{"formula": "Ru2CuAl", "sg": "Pmm2", "xc": "MACE-MPA-0 (machine-learned potential)", "incompressibility [GPa]": 207}